Computed values

DFT (PBEsol) predicts that perovskite SrTiO3 with 1 Ba for Sr in 8 formula units (stress-free) (remark: not checked against measurements) has an energy relative to 0.875 perovskite SrTiO3 + 0.125 perovskite BaTiO3 of 11.4 meV per formula unit.